DFT results

formula, symmetry, system, method, result
HfZrN, R3m, -, DFT-PBE, volume 16.0 Å³/atom
TlHCO2, Pnna, -, DFT (r2SCAN), density 5.32 g/cm³; energy above competing phases 106 meV/atom; cohesive energy 4.49 eV/atom
ordered CsTe0.5Se1.5, Cm, -, r²SCAN+rVV10, calculated band gap 2.06 eV
NaLi2Cu3N2, C2, temperature: 300, DFT (r2SCAN), ratio of the best direction's lattice thermal conductivity to the worst's at 300 K by the Boltzmann equation in r2SCAN 1.59; mean lattice thermal conductivity with one isotope of each element at 300 K by the Boltzmann equation in r2SCAN 3.97 W/(m K); share of the lattice thermal conductivity that is tunnelling between modes at 300 K by the Boltzmann equation in r2SCAN 5 %; share of the heat-carrying phonons' scattering that is by four-phonon collisions at 300 K by the Boltzmann equation in r2SCAN 8 %
Y8Ru4N3, P4mm, -, r²SCAN+rVV10, energy of formation -0.86 eV/atom
CaZnI, P-3m1, -, "r²SCAN+rVV10, for the best-conducting or the mean polarisation", energy of the lowest plasmon for the best-conducting or the mean polarisation 2.70 eV
BaB2O3F2, P31m, temperature: 300, Boltzmann equation in PET-OMat (on a structure that the potential relaxed and DFT didn't), free path beyond which half of the heat is carried at 300 K by the Boltzmann equation in a learned potential 9.7 nm
CsCl-type LiTl, -, -, "anisotropic Eliashberg theory in PBEsol, with spin-orbit coupling", "superconducting temperature by anisotropic Eliashberg theory, with spin-orbit coupling 1.7 K"